Calculated properties

Calculations on a sheet of W2SnS4Se2 with r2SCAN (remark: doubtful) yield an electron affinity χ of 5.18 eV.
With HISS, we obtain for the (11-20) surface of Sr2AsI [R-3m] (4.6 Å film) an electron affinity χ of 2.10 eV.
With PBEsol, we obtain for the (110) facet of AlAuS2 [No. 13] (thickness t = 15.7 Å) an electron affinity χ of 5.26 eV.
With HSEsol, we obtain for the (010) surface of GeSiO4 [Cmmm] (12.3 Å film) an electron affinity χ of 4.66 eV.
Calculations on the (010) facet of O6SrW2 [No. 12] (thickness t = 8.8 Å) with PBEsol yield an electron affinity χ of 4.34 eV.
With vdW-DF-cx, we obtain for the (100) facet of ordered Mg0.5Zn0.5Se [No. 31] (thickness t = 4.1 Å) an electron affinity χ of 3.09 eV.
Calculations on the (100) facet of ordered FrBr0.8I0.2 [No. 71] (thickness t = 7.9 Å) with PBEsol yield an electron affinity χ of 1.93 eV.
With PBEsol, we obtain for the (11-20) facet of BaBi2O6 [No. 162] (thickness t = 11.2 Å) an electron affinity χ of 5.93 eV.
With HSE06, we obtain for the (101) facet of AtFRa [No. 129] (thickness t = 8.3 Å) an electron affinity χ of 1.37 eV.
With sX-LDA, we obtain for the (010) facet of Cl2HgO2Pb2 [No. 12] (thickness t = 5.8 Å) an electron affinity χ of 3.35 eV.
Calculations on the (010) surface of SrLaCuSe3 [P21/m] (10.3 Å film) with SG4 yield an electron affinity χ of 3.59 eV.
With r2SCAN+rVV10, we obtain for the (100) surface of Mg2SnSiP4 [I-4] (14.5 Å film) an electron affinity χ of 3.76 eV.
With LDA, we obtain for the (110) facet of ordered Ge0.25Si0.75 [No. 122] (H-terminated 15.5 Å slab) an electron affinity χ of 3.87 eV.
With PBEsol, we obtain for a 2D form of hafnium diselenide an electron affinity χ of 5.03 eV.
With HSEsol, we obtain for the (11-20) surface of InGa4N2As3 [R3m] (5.6 Å film) (remark: doubtful: the cell's symmetry or starting geometry may have kept it from a lower structure) an electron affinity χ of 4.27 eV.
Calculations on a (001) film of CsNaZnS2 (about 8 Å thick (on the ordered crystal's own axes), with O for the outermost S) with HSE06 yield an electron affinity χ of 1.29 eV.
With HISS+SOC, we obtain for the (010) facet of ordered InAs0.2Sb0.8 [No. 8] (thickness t = 4.6 Å) an electron affinity χ of 3.58 eV.
With PBEsol, we obtain for the (001) facet of F6ReSr [No. 225] (thickness t = 13.0 Å) an electron affinity χ of 3.99 eV.
With HSE06, we obtain for a 2D form of F8Ge2Zr [No. 12] (3-layer slab) an electron affinity χ of 2.05 eV.
With PBEsol, we obtain for the (100) facet of Br2Cl4Cs2Te [No. 139] (thickness t = 3.8 Å) an electron affinity χ of 3.53 eV.
Calculations on a (110) film of MgF2 (about 10 Å thick) with HISS yield an electron affinity χ of 2.04 eV.
Calculations on the (11-20) facet of AlB3N4 [No. 160] (thickness t = 4.0 Å) with r2SCAN yield an electron affinity χ of 4.12 eV.
With rSCAN, we obtain for the (100) facet of AlBaGa [No. 129] (thickness t = 4.4 Å) an electron affinity χ of 2.60 eV.
With r2SCAN+rVV10, we obtain for the (001) facet of BaMgS2 [No. 62] (thickness t = 13.8 Å) (remark: doubtful: the cell's symmetry or starting geometry may have kept it from a lower structure) an electron affinity χ of 3.27 eV.